Q: What does LAK + Landauer transport give for Ru substituting for Al at the Σ3 (112)[1-10] symmetric tilt grain boundary in CsCl-type RuAl (4.59 solute atoms per nm²) (remark: the same calculation in r2SCAN missed its lab check on pure metals' clean boundaries; may not be converged)?
A: The additional specific resistance due to the solute is 2.22 fΩ m², the specific resistance (resistance × area) is 2.91 fΩ m², the 1 − T̄ (T̄ = mean electron transmission probability) is 79.9 % and the Landauer G/A is 0.2742 ×10¹⁵ S/m².

Q: What does r2SCAN give for H at an interstitial site neighboring an Y substitutional on Zr in monoclinic zirconium(IV) oxide (space group P21/c) (charge 0, C1 symmetry, atom: the defect's H, with 1 O, 1 Zr and 1 Y as neighbours)?
A: The single-atom spring constant k_max along the stiffest direction with all other atoms clamped is 44.0 eV/Å², the on-site force constant along the intermediate principal axis (all other atoms fixed) is 2.64 eV/Å², the on-site force constant along the softest direction (all other atoms fixed) is 1.89 eV/Å² and the decrease in harmonic zero-point energy on replacing hydrogen with deuterium is 88 meV.

Q: What does HSE06 on r2SCAN geometries give for an In atom (neighbours O at 2.06, 2.09, 2.15, 2.17 and 2.19 Å; nearest metal Zn at 2.98 Å; 2.52 Å from the defect) at interstitial H (charge +1; as a hydroxyl; nearest metals In at 2.5 Å, In at 2.7 Å, In at 2.7 Å, Zn at 2.8 Å and Zn at 3.0 Å) in amorphous In-Ga-Zn oxide (In:Ga:Zn = 5:1:6) (remark: such values missed their lab check, which had only other elements; a learned potential made the glass)?
A: The ¹¹⁵In quadrupolar coupling constant C_Q is 296 MHz and the asymmetry parameter η of the electric field gradient tensor is 0.29.

Q: What does r2SCAN give for interstitial O2 in amorphous In-Ga-O (In:Ga = 2:1) (charge -1, as a superoxide ion, with O bonded to Ga at 2.16 Å, and O bonded to In at 2.31 Å) (remark: a learned potential made the glass)?
A: The r(O–O) is 1.318 angstrom, the highest local vibrational mode frequency of the defect (harmonic, frozen host) is 1206 cm⁻¹ and the mean QTAIM charge of those O atoms is -0.40 e.

Q: What does RPBE give for Ca2MgPd2 (space group Immm) (remark: not checked against measurements)?
A: The ρλ along the a axis at constant λ is 13.4 ×10⁻¹⁶ Ω m², the ρ₀λ product along b (constant mean free path approximation) is 14.3 ×10⁻¹⁶ Ω m², the ρλ along the c axis at constant λ is 17.8 ×10⁻¹⁶ Ω m² and the orientation-averaged ρ₀λ figure of merit in the constant-mean-free-path approximation is 14.9 ×10⁻¹⁶ Ω m².

Task: estimate the HSE06 ΔSCF result for an O atom (bonded to 2 Si at 1.62 to 1.63 Å with an angle of 143°; 5.2 Å from the defect's centre; 4.5 Å into the amorphous SiO2 from the interface) at an O vacancy (charge 0; 4.6 Å into the amorphous SiO2 from the interface) in a stack of orthorhombic Hf0.5Zr0.5O2(100)/amorphous SiO2 stack (remark: atoms' shifts narrowly missed their lab check; one small model of the interface; the alloy is an ordered stand-in).
Answer: O 1s core-level shift relative to the same atom in the defect-free structure -0.03 eV

Task: estimate the HSE06 result for B on Ga's site next to a vacancy of Ga in wurtzite GaN (space group P63mc) (charge -2, spin 1/2, about C1 symmetry, nucleus: N with 1 B at 1.66 Å and 3 Ga at 1.99 to 2.00 Å, 2.5 Å from the atom with the most spin).
Answer: ¹⁴N isotropic hyperfine coupling constant 17.2 MHz, nitrogen-14 anisotropic hyperfine parameter (A∥ − a)/2 3.61 MHz, quadrupolar coupling constant C_Q for nitrogen-14 0.78 MHz, η_Q 0.34, local spin population from Voronoi analysis 0.068 electrons and net s-electron spin within the atom's projector augmented-wave sphere 0.007 electrons

Q: What does ωB97M-V//r2SCAN+rVV10 with a CCSD(T) cluster correction give for the reaction GeH4(g) + H* → GeH3* + H2(g) (exchange with a surface group; the molecule's Ge atom gives one of its own H atoms to the leaving group, and takes the surface's) at a surface Si atom that is rebonded to a step on H-terminated Si(001)-(2×1) with rebonded SB steps (cell cross-section 4.73 nm² parallel to the surface) (remark: not checked against measurements)?
A: The activation barrier relative to the adsorbed state is 2.17 eV, the ΔE_TS with reactants at infinite separation as reference is 1.90 eV, the reverse activation energy from the adsorbed products is 2.19 eV and the overall energy barrier including desorption (largest rise from any state to a later one) is 2.17 eV.

Q: What does r2SCAN+rVV10 give for the reaction Ta-O + H2 → Ta-H + H-O of one molecule with one Ta-O bond in Ta2O5 with an amorphous structure (attack on Ta bonded to 6 O, cleaving one typical 1.95 Å bond to O that bridges 2 Ta at 145°) (remark: this method missed its lab check on reaction energies; a learned potential made the glass; other bonds change too; the search is unsure in glasses with a metal; reducing the cations instead may be far more favourable; the attacked bond doesn't fully break)?
A: The ΔG_r (T = 25 °C, p_i = 1 bar for every gas) is 1.96 eV, the ΔG_r (T = 400 °C, p_i = 1 bar for every gas) is 2.49 eV and the ΔG_r (T = 900 °C, p_i = 1 bar for every gas) is 3.21 eV.

Q: What does r2SCAN give for two H trapped at one O vacancy in amorphous In–Ga–Zn–O with an In:Ga:Zn cation ratio of 1:2:1 (remark: a learned potential made the glass; not checked against measurements; the RPA puts such levels lower in energy)?
A: The σ[ε(+2/0)], site-to-site is 0.18 eV and the standard deviation of the (+2/0) charge transition level over sites, after any downhill hop in each charge state is 0.20 eV.

Task: estimate the HSE06 on r2SCAN geometries result for an In atom (bonded to 6 O at 2.02 to 2.28 Å) in a-In–Ga–Zn–O with cation ratio In:Ga:Zn = 5:1:3 (defect-free, melt-quenched sample 1) (remark: such values missed their lab check, which had only other elements; a learned potential made the glass; the sign means little, as η is near 1).
Answer: ¹¹⁵In quadrupolar coupling constant C_Q -167 MHz

Q: What does r2SCAN give for B-doped polar orthorhombic Hf0.5Zr0.5O2 (Pca2₁) with B on 12.5% of cation sites and charge-compensating vacancies on 3.12% of O sites (fully relaxed, single Hf14Zr14B4O62 SQS) (remark: not checked against measurements)?
A: The unit-cell dimension a is 5.249 angstrom, the unit-cell dimension along the b axis is 5.114 angstrom and the cell length c is 5.024 angstrom.

Q: What does HSE06 on r2SCAN geometries give for the coherent (111) twin boundary in cubic boron monoarsenide (BAs) (space group F-43m) (rotation twin, stretched 3% perpendicular to the twin plane, work against the corresponding constant stress counted) (remark: not checked against measurements)?
A: The planar fault energy is -1.8 mJ/m².

Task: estimate the r2SCAN result for C on O's site in monoclinic HfO2 (space group P21/c) (on the O site with 3 Hf neighbours at a mean 2.08 Å, net spin 0 μB at charge +6 and 1 μB at charge +5) (remark: it has rearranged away from the named sites; one charge is never the lowest (negative U); an unsure charge correction; this method missed its lab check).
Answer: (+6/+5) defect level above the top of the valence band 1.93 eV and (+6/+5) defect level below the bottom of the conduction band 2.66 eV

Task: estimate the ωB97M-V/C-PCM//B3LYP-D4 result for the aqueous cleavage of the Si-N bond of Si(NH2)3-NHSiF3 (a cluster model of silicon nitride) by HF2⁻ (3 further explicit waters, etchant at 1 mol/L, associative path) (remark: this method missed its lab check; the change with temperature is unreliable; probably overstates the barrier, as another protonated group would leave first; ωB97M-V's Si-N barriers are far below those from measured etch rates).
Answer: per-bond log10 TST rate (rate in s⁻¹) for 1 M etchant at T = 80 °C 0.8

Q: What does r2SCAN-D4//ωB97X-D3(BJ) give for the Ni(CO)2(PH3)⁻ + CO⁺ ion-pair channel of gas-phase Ni(CO)3(PH3) under electron impact (remark: not checked against measurements)?
A: The thermochemical reaction threshold ΔE(0 K) is 14.44 eV.

Q: What does r2SCAN+rVV10//rev-vdW-DF2 give for CHC(C)OH(ads) → CHC(C)O(ads) + H(ads) on the Ir(211) surface (remark: the same calculation in rev-vdW-DF2 missed its lab check)?
A: The energy barrier for the surface reaction from the adsorbed initial state is 0.78 eV.

Task: estimate the transition-state theory on r2SCAN+rVV10 result for the reaction [C2H3O2]* + HfCp(OMe)3 → OMe* + [C2H3O2]Hf(C5H5)(OMe)2* (HfCp(OMe)3 = (cyclopentadienyl)trimethoxohafnium) at a full inhibitor layer of acetic acid (bound by AcOH → C2H3O2* + ½ H2; 7.6 per nm²), less one molecule per cell, on pristine Ru(0001) (cell footprint 1.57 nm², gas pressure set to 10 Pa) (remark: not checked against measurements; from a constrained structure, not a true saddle; the product can fall back, so it assumes a further step that takes 1 s; with estimated vibrations).
Answer: log10 of the net rate per site in s⁻¹ at 150 °C, ignoring competing reactions -15.7, log10 of the net rate per site in s⁻¹ at 250 °C, ignoring competing reactions -16.4 and log10 of the net rate per site in s⁻¹ at 350 °C, ignoring competing reactions -16.9

Q: What does HSE06 (partly with r2SCAN force constants) + T-matrix and Boltzmann transport give for an Au substitutional on Zn in zinc monoxide (ZnO) (charge state -1, off-center Au, free-carrier scattering neglected, defect concentration 1×10²⁰ cm⁻³) (remark: the same calculation in r2SCAN missed its lab check on dopants that give free carriers; the defect's scattering is probably a little low)?
A: The average rate of phonon scattering by defects at 1.5 THz is 64 ns⁻¹, the average rate of phonon scattering by defects at 2 THz is 160 ns⁻¹, the average rate of phonon scattering by defects at 3 THz is 65 ns⁻¹ and the average rate of phonon scattering by defects at 4 THz is 67 ns⁻¹.

Task: estimate the RPBE//rev-vdW-DF2 result for the reaction MoO2Cl2(g) + 2 NH3(g) → Mo(s) + N2(g) + 2 HCl(g) + 2 H2O(g) (remark: this method missed its lab check, putting depositions too far uphill).
Answer: reaction energy (electronic) 2.35 eV, free energy of reaction, ΔG_r, at 200 °C and a partial pressure of 1 bar for each gas 0.87 eV, free energy of reaction, ΔG_r, at 300 °C and a partial pressure of 1 bar for each gas 0.61 eV and free energy of reaction, ΔG_r, at 400 °C and a partial pressure of 1 bar for each gas 0.35 eV

Task: estimate the rev-vdW-DF2 result for the reaction Al(N(CH3)2)(EtCp)* → Al(N(CH3)2)* + (EtCp)* on Al/Co-terminated CoAl(110) (remark: this method missed its lab check; the program warned about an electronic state).
Answer: energy barrier for the surface reaction from the adsorbed initial state 0.45 eV

Task: estimate the r2SCAN result for La4As3 (space group I-43d) (r2SCAN structure) (remark: without dispersion, so weakly bound layers or chains may lie too far apart).
Answer: average carrier speed at the Fermi level 2.25 ×10⁵ m/s

Task: estimate the HISS result for a missing N atom in orthorhombic disilicon dinitride oxide (Si2N2O) (space group Cmc21) (spin-polarized, total moment 1 μB at charge state 0 and 0 μB at charge state -1) (remark: the same atoms are lower as another defect; such barriers missed their lab check, and real ones can be far lower).
Answer: classical thermal barrier for electron capture from the 1D configuration-coordinate model, starting charge state 0 0.80 eV, E_b (Marcus), electron capture, q = 0 0.63 eV and Marcus barrier for hole capture in charge state -1 1.46 eV

Q: What does HSE06 ΔSCF on r2SCAN+rVV10 geometries give for a surface Al atom (bonded to 3 O, and to O of the adsorbate; 0.3 Å above the adsorbate-free surface's top heavy atom) beside intact adsorbed H2O2 on bare alpha-Al2O3 (0001) (at a coverage of 0.73/nm²) (remark: its calibration, in a metal, may not carry over)?
A: The E_B(Al 2p3/2) (adsorbate-free surface E_vac = 0, calibrated to one experimental line) is 78.79 eV.